First-principles data

Calculations on Pd (#225) with DFT (LDA) yield a bulk modulus K of 226 GPa. Measurements on Pd (Fm-3m) find a bulk modulus of 180.8 GPa (300 K).
With GW (G0W0@r2SCAN), we obtain for Na₂AgSb (#63) a calculated E_g (direct) of 1.135 eV.
With AM05, we obtain for B2 RuAl (#221) an electronic density of states near the Fermi level (within about 0.4 eV) of 0.774 states/eV per atom.
Calculations on LiNbTe₂ (#194) with optB88-vdW (remark: without LO-TO splitting) yield a maximum zone-center phonon frequency (no LO-TO splitting) of 333 cm⁻¹.
Calculations on RaMg2SeS2 (Immm) with PET-MAD-S 1.6 (machine-learned potential) yield a G_VRH of 30.31 GPa, an E_Hill of 75.88 GPa, a Poisson's ratio (Hill) of 0.252, an aggregate compressional wave velocity V_P of 4.466 km s⁻¹, a shear sound speed (polycrystalline) of 2.573 km s⁻¹ and a Debye temperature (elastic) of 289.9 K.
With mTASK, we obtain for K2BaSnI6 (R3) (remark: doubtful) a m_h* (harmonic average over directions) of 1.487 m_e.
With DFT (LDA), we obtain for KLiZnSe₂ (#119) (remark: doubtful: it includes the strain energy of another functional's geometry) an enthalpy of formation of -1.07 eV atom⁻¹.
Calculations on NbFe4Au (F-43m) with PBEsol+DMFT yield a maximum PM-phase persistent d-shell moment of 1.416 μ_B, an instantaneous d-shell moment (maximum over sites) of 2.204 μ_B and a m*/m_band of 3.345.